Within r2SCAN ΔSCF on HSE06 geometries, an O atom (bonded to 2 Ge at 1.73 to 1.88 Å with an angle of 138°; 0.0 Å from the defect's centre; 4.4 Å into the amorphous GeO2 from the interface) at an O dangling bond (backed by one Ge) (charge -1; 4.4 Å into the amorphous GeO2 from the interface) in a stack of structural model 2 of GeO2 on (001)-oriented Ge (remark: atoms' shifts narrowly missed their lab check; one small model of the interface) is found to have an O 1s CLS vs. the same atom with the defect absent of -1.46 eV. An O atom (bonded to 1 H at 0.97 Å, 1 Ga at 1.98 Å, 1 Zn at 2.22 Å and 1 In at 2.24 Å; bonded to the added H; 3.1 Å into the amorphous InGaZnO4 from the interface) at Mg on Ga's site with added H (charge 0; 3.3 Å into the amorphous InGaZnO4 from the interface) in a stack of a-SiO2/a-InGaZnO4 stack (model 2) was studied in HSE06 ΔSCF (remark: atoms' shifts narrowly missed their lab check; one small model of the interface), where its O 1s XPS peak shift toward higher binding energy from the average position inside the amorphous InGaZnO4 before the defect is introduced equals 1.75 eV. Within RPBE ΔSCF on r2SCAN+rVV10 geometries, an O atom (bonded to C and Ti, and to Ti of the surface; one of 2 alike) of intact adsorbed Ti(OiPr)4 on pristine C54 TiSi2(001) (θ = 0.64 nm⁻²) (remark: not checked against measurements; the thin slab distorts; the surface is metastable, as it has a lower form) is found to have a core-level O 1s binding-energy shift (relative to O bonded to C and Ti in gaseous Ti(OiPr)4, after adding the adsorbate-free surface's work function) of -1.26 eV. An O atom (bonded to 2 Al at 1.78 to 1.81 Å and 1 In at 2.15 Å; 4.8 Å from the defect's centre; 1.2 Å into the amorphous Al2O3 from the interface) at an In dangling bond (backed by two P and one O) (charge +1; 0.9 Å into the InP from the interface) in a stack of Al2O3 on In-terminated InP(001) was studied in PBEsol ΔSCF on HSE06 geometries (remark: atoms' shifts narrowly missed their lab check; one small model of the interface; includes a wider rearrangement of the stack), where its O 1s XPS peak shift toward higher binding energy from the average position inside the amorphous Al2O3 before the defect is introduced equals 0.30 eV, its initial-state part of ΔEB(O 1s) w.r.t. the mean EB of interior sites in amorphous Al2O3 with the defect absent equals 0.97 eV and its O 1s CLS, screening part (ref. mean line inside defect-free a-Al2O3) equals -0.67 eV. An O atom (of a hydroxyl; neighbours Ga at 1.89 Å (which has 4 O), Ga at 1.92 Å (4 O); H at 0.973 Å; 0.97 Å from the defect) at interstitial H (charge +1; as a hydroxyl; nearest metals Ga at 2.4 Å, Ga at 2.5 Å, Ga at 2.7 Å, Ga at 3.0 Å and Ga at 3.5 Å) in Ga2O3 (amorphous) was studied in HSE06 ΔSCF on r2SCAN geometries (remark: a learned potential made the glass; includes a lasting rearrangement of the glass; without the cell's charged background, about 0.2 eV higher per unit of positive charge), where its O 1s BE shift vs. mean O BE of the defect-free film equals 1.67 eV. An O atom (bonded to 1 Hf at 1.97 Å and 2 Mo at 1.98 to 2.08 Å; 3.0 Å from the defect's centre; 1.3 Å outside the electrode's outer plane) at interstitial O (3.8 Å into the monoclinic HfO2(010) from the electrode's outer plane) in a stack of Mo(110)/m-HfO2(010)/Mo(110) MIM structure with 5.6 added oxygen atoms per nm² was studied in r2SCAN ΔSCF (remark: atoms' shifts narrowly missed their lab check; one small model of the interface; includes a wider rearrangement of the stack; atoms move off their sites; the shift's zero is unsure by a few tenths of an eV), where its oxygen 1s core-electron binding energy relative to its average between 3 and 5.5 Å from the metal in defect-free monoclinic HfO2(010) equals -0.64 eV. Within r2SCAN ΔSCF, the Ti_Hf–N_O center in hafnon (HfSiO4) (charge +1, atom: O with 1 N at 1.51 Å, 1 Si at 1.73 Å and 1 Ti at 2.05 Å, 1.5 Å from the defect) (remark: such values missed their lab check) is found to have a change in oxygen 1s binding energy from its perfect-crystal value of 2.54 eV, an initial-state component of the oxygen 1s XPS chemical shift, referenced to the defect-free host of 2.98 eV and a final-state relaxation contribution to the O 1s BE shift from the perfect-lattice value of -0.44 eV. Within LAK ΔSCF on r2SCAN geometries, an O atom (bonded to 1 B at 1.37 Å and 1 Al at 1.77 Å with an angle of 119°; bonded to the added B; 2.5 Å into the amorphous Al2O3 from the electrode's outer plane) at interstitial B (1.2 Å outside the electrode's outer plane) in a stack of Mo(110)/a-Al2O3/Mo(110) MIM structure with 6.2 added oxygen atoms per nm² (remark: atoms' shifts narrowly missed their lab check; one small model of the interface; the stack has a lower, rebuilt form; includes a wider rearrangement of the stack; atoms move off their sites; the shift's zero is unsure by a few tenths of an eV) is found to have a ΔEB(O 1s) relative to the mean EB 3 to 5.5 Å from the metal in amorphous Al2O3 without the defect of -0.65 eV.